## Li₂VAlO₄ (lithium vanadium aluminum oxide) (Pmmn, orthorhombic), neutral lithium-site vacancy, 32 atoms per supercell
GGA-PBEsol results
average outward breathing displacement of the defect's nearest neighbours: 0.083 angstrom
maximum change in position of a host atom: 0.151 angstrom

## Li₂ZnSi₃ (lithium zinc silicide) (Cm, monoclinic), neutral lithium antisite on the silicon site (next to 3 Li and 4 Si), 24 atoms per supercell
GGA-PBE results
average outward breathing displacement of the defect's nearest neighbours: -0.148 angstrom
maximum change in position of a host atom: 0.554 angstrom